DFT results

Task: estimate the LAK on r2SCAN geometries result for an O atom (bonded to 1 In and 2 Zn; 3.56 Å from the defect) at interstitial H (charge -1; as a hydroxyl; nearest metals Ga at 2.5 Å, Ga at 2.7 Å, In at 2.7 Å, Ga at 3.3 Å and Zn at 3.3 Å) in amorphous InGaZnO4 of low density (5.24 g/cm³) (remark: such values missed their lab check; a learned potential made the glass; metals trap two of the electrons, and in HSE06 such forms are almost never as stable as charge +1; includes a lasting rearrangement of the glass).
Answer: ¹⁷O quadrupole coupling C_Q (eQV_zz/h) 3.43 MHz

Q: What does LAK on r2SCAN geometries give for an O atom (bonded to 3 In and 1 Zn; 3.64 Å from the defect) at interstitial H (charge +1; as a hydroxyl; nearest metals In at 2.5 Å, In at 2.7 Å, Zn at 2.7 Å, In at 2.9 Å and In at 3.1 Å) in In-Ga-Zn oxide (amorphous, 10:1:1 metal atomic ratio) (remark: such values missed their lab check; a learned potential made the glass)?
A: The ¹⁷O quadrupole coupling C_Q (eQV_zz/h) is -3.06 MHz.